Computed values

r2SCAN+rVV10 predicts that PbPtS in P213, No. 198 has an E_form of -0.5 eV atom⁻¹.

r2SCAN+rVV10 gives In4Al4SnSiTe8 in P-4, No. 81 an E_form of -0.4 eV atom⁻¹.

r2SCAN predicts that K3SrSi8 in P6/mmm, No. 191 has an E_form of 0.0 eV atom⁻¹.

r2SCAN+rVV10 predicts that CsKAs in P4/mbm, No. 127 has an E_form of -0.4 eV atom⁻¹.

r2SCAN+D4 predicts that Bi3Sb4 in R-3m has an E_form of 0.1 eV atom⁻¹.

revTPSS gives Sc4Mo3 in R-3 an E_form of 0.2 eV atom⁻¹.

r2SCAN gives FeBeGe in I4mm an E_form of 0.1 eV atom⁻¹.

PBEsol predicts that TiRuSi in P-62m, No. 189 has an E_form of -0.9 eV atom⁻¹.

r2SCAN gives RaB6 in Pm-3m an E_form of -0.4 eV atom⁻¹.

revTPSS predicts that SrAg2SiSe4 in I-42m, No. 121 has an E_form of -0.7 eV atom⁻¹.

r2SCAN+rVV10 gives Mo4Te5Se3 in Cm, No. 8 an E_form of -0.5 eV atom⁻¹.

r2SCAN gives Mg3GaO2 in P63/mmc, No. 194 an E_form of -1.9 eV atom⁻¹.

r2SCAN gives ScInSe2 in R-3m an E_form of -1.4 eV atom⁻¹.

r2SCAN predicts that Ba3La2ZnPb3 in P63/mcm has an E_form of -0.6 eV atom⁻¹.

r2SCAN gives SrMgO2 in Pnma, No. 62 an E_form of -2.9 eV atom⁻¹.

r2SCAN+U predicts that MgBeTi2V2O8 in C2221, No. 20 has an E_form of -2.9 eV atom⁻¹.